First-principles data

SnBiSbS₄, 2D form by PBE (remark: doubtful) => electron affinity (EA) 5.19 eV
ordered W₀.₅Mo₀.₅Se₁.₅Te₀.₅, 2D form, uniaxial ε = +1.5% along the shortest lattice translation by PBEsol (remark: doubtful) => electron affinity (EA) 4.01 eV
ZrS2, sheet, +1.5% biaxial strain in its plane by PBEsol => electron affinity (EA) 5.94 eV
WSTe, 2D form by PBEsol (remark: doubtful) => electron affinity (EA) 3.73 eV
ordered GeS₀.₅Se₀.₅, 2D form by PBE (remark: doubtful: it relaxed to a cell whose proportions differ from the given one's by over 8%) => electron affinity (EA) 3.34 eV
cadmium oxide (CdO), 2D form by SCAN => electron affinity (EA) 4.43 eV
Sn₃SSe₅, 2D form by LDA (remark: doubtful) => electron affinity (EA) 5.48 eV
MoSSe, 2D form by PBEsol (remark: doubtful) => electron affinity (EA) 3.79 eV
CrGeTe3, sheet, -1.2% biaxial strain in its plane by r²SCAN => electron affinity (EA) 4.53 eV
ScSbSe2Te, sheet by r²SCAN (remark: doubtful) => electron affinity (EA) 4.89 eV
ordered WSe₁.₅S₀.₅, 2D form, uniaxial ε = +2% along the shortest lattice translation by PBE => electron affinity (EA) 3.74 eV
BiInSe₃, 2D form, biaxial strain ε∥ = +0.8% by PBE (remark: doubtful) => electron affinity (EA) 5.10 eV